compound	symmetry	case	theory	remark	result	measured
cubic perovskite NiKF3	Pm-3m, No. 221	-3% biaxial strain parallel to (001)	vdW-DF-cx	-	magnetic moment 0.00 μB/atom	-
trigonal Al2GaScN4	P3m1, No. 156	-	PET-OMat-S (machine-learned potential)	-	shear modulus (Hill average) 77.81 GPa; Young's modulus (Hill average) 201.6 GPa; elastic constant C11 295.3 GPa; elastic constant C12 114.1 GPa; elastic constant C13 91.24 GPa; elastic constant C33 292.4 GPa	-
orthorhombic Al4LiAu	Cccm, No. 66	-	PET-OMat-S (machine-learned potential)	-	formation energy -0.16 eV/atom	-
SnGeS3Se	P1	+3% biaxial strain in the (001) plane, other dimensions held	rSCAN	-	electron effective mass 0.42 m_e	-
monoclinic VTaS5	Pm, No. 6	-	PBE	-	density of states within about 0.2 eV of the Fermi level 0.621 states/eV per atom; spin polarisation near the Fermi level 27.90 %; largest spin moment on one atom 0.341 μB	-
tetragonal SnZrPb2O6	P4mm, No. 99	-0.5% biaxial strain parallel to (110)	PET-MAD-S 1.6 (machine-learned potential)	-	energy relative to the unstrained cell 0.591 meV/atom; mean in-plane stress, positive in tension -1.353 GPa	-
tetragonal CaBaOSe	P4/mmm, No. 123	1.5 GPa	LDA	doubtful	hole mass (harmonic mean over directions) 1.051 m_e	-
layered perovskite MoSr2O4	-	+3% biaxial strain parallel to (001)	PET-OMAD-S (machine-learned potential)	-	volume 14.2 Å³/atom	-
Ag4Mn2O5	Fddd	-	PBE+U	-	formation energy -0.97 eV/atom	-
triclinic PbGe5Si10	P1, No. 1	-	HSE06@PBE	doubtful: the step to a band edge, which was taken from another method's bands, may not hold here	computed band gap 0.81 eV	-
WIn6SSe4	-	nanosheet	LDA	doubtful: it includes the strain energy of another functional's geometry	formation energy -0.06 eV/atom	-
tetragonal CuSr2Cl4I2	I4/mmm, No. 139	-	r2SCAN	doubtful	volume 33.1 Å³/atom	-
cubic Pd	Fm-3m, No. 225	-	PBEsol	-	bulk modulus 206 GPa	bulk modulus 193.1 GPa (fcc, 298 K, derived from single-crystal elastic constants)
tetragonal Zn3Pd2	P4/mmm, No. 123	-	LDA	-	volume 13.4 Å³/atom	-
cubic Co3Fe	Pm-3m, No. 221	-	PET-OMat-S (machine-learned potential)	without LO-TO splitting	highest zone-center phonon 284 cm-1	-
trigonal MoWN2	P-3m1, No. 164	+2% (11-20) biaxial strain, out-of-plane dimension fixed	revPBE	-	computed band gap 0.00 eV	-
trigonal Al2Ti4CN	P-3m1, No. 164	-1% uniaxial strain parallel to [1-100]	PET-OMAD-S (machine-learned potential)	-	volume 13.2 Å³/atom	-
monoclinic Zn2SnMgO4	C2/m, No. 12	4 GPa	SevenNet-0 (machine-learned potential)	-	volume 11.6 Å³/atom	-
Ga2PAs	P-4m2	-	PET-MAD-S 1.6 (machine-learned potential)	-	bulk modulus 70 GPa	-
RuCoSi2	P4/mmm	-	PBE	-	volume 11.7 Å³/atom	-
ZnO	-	nanosheet, isotropic in-plane strain of +0.75%	HSE06@PBE	-	computed smallest direct gap 4.834 eV	-
orthorhombic Sn4C3Ge	Amm2, No. 38	-	r2SCAN	-	formation energy 0.77 eV/atom	-
tetragonal WSnO5	I4mm, No. 107	in the TiWO5 lattice	PBEsol	-	mean distance to the nearest neighbour 1.823 Å; mean distance from the Sn site to its 5 nearest neighbours 1.924 Å	-
hexagonal ReMoS4	P-6m2, No. 187	in the MoReSe4 lattice	LDA	-	density of states within about 0.2 eV of the Fermi level 0.484 states/eV per atom	-